PbSc2ZrO6 in R32
functional: r2SCAN
remark: doubtful
conduction-band effective mass: 0.78 m0